DFT results

Within DD-RSH-CAM, a ruthenium dopant on a gallium site (Ru_Ga) in ordered Ga0.875Al0.125As (F-43m) (alloy with ordered site occupancy, 4a crystallographic site with 4 adjacent arsenic atoms, 2.46 Å away on average) is found to have a nearest-neighbour distance dNN of Ru (neighbour: As), charge +1 of 2.35 Å, a Ru dopant offset from the lattice site at q = +1 of 0.06 Å, a nearest-neighbour distance dNN of Ru (neighbour: As), charge 0 of 2.36 Å, a Ru dopant offset from the lattice site at q = 0 of 0.03 Å, a nearest-neighbour distance dNN of Ru (neighbour: As), charge -1 of 2.35 Å and a Ru dopant offset from the lattice site at q = -1 of 0.19 Å.